Calculated properties

With RPBE+D3, we obtain for rock-salt RbF in Fm-3m (-3% biaxial strain in the (110) plane, other dimensions held) a strain energy per atom of 8.964 meV per atom and an average in-plane normal stress (+ tensile, − compressive) of -1.710 GPa.
Calculations on tetragonal ordered InP0.5As0.5 in P-4m2 (+2.25% strain along [001], no Poisson relaxation) with DFT-LDA yield a strain energy per atom of 3.572 meV per atom and a uniaxial stress (tension positive) of 1.879 GPa.
With PET-OMat-S (machine-learned potential), we obtain for monoclinic ordered MgGe0.5Si0.5N2 in Pc (+1.5% strain applied along the [010] axis) a strain energy per atom of 1.737 meV per atom and a uniaxial stress (tension positive) of 3.335 GPa.
Calculations on HfO2 in P-3m1 (+3.6% shear strain between [11-20] and [0001]) with DFT-LDA yield a strain energy per atom of 0.100 meV per atom and a shear component of the stress tensor of 0.066 GPa.
Calculations on monoclinic ordered In0.25Ga0.75N in Cm (+3% (100) biaxial strain, out-of-plane dimension fixed) with PET-OMAD-S+D3(BJ) (machine-learned potential) yield a strain energy per atom of 26.55 meV per atom and an average in-plane normal stress (+ tensile, − compressive) of 10.85 GPa.
With PET-OMAD-S (machine-learned potential), we obtain for rhombohedral CoNi3Si4 in R3 (biaxial ε∥ = +3%, (0001) plane) a strain energy per atom of 16.12 meV per atom and an average in-plane normal stress (+ tensile, − compressive) of 7.206 GPa.
Calculations on monoclinic ordered In0.25Ga0.25Al0.5N in Cm (-1.2% strain applied along the [010] axis) with SevenNet-l3i5 (machine-learned potential) yield a strain energy per atom of 1.310 meV per atom and a uniaxial stress (tension positive) of -2.892 GPa.
With DFT (PBEsol), we obtain for a freestanding sheet of GeSb2Se2Te2 (under an in-plane biaxial strain of +0.75%) a strain energy per atom of 0.785 meV per atom and an average in-plane stress σ2D (+ tensile, − compressive) of 0.855 N/m.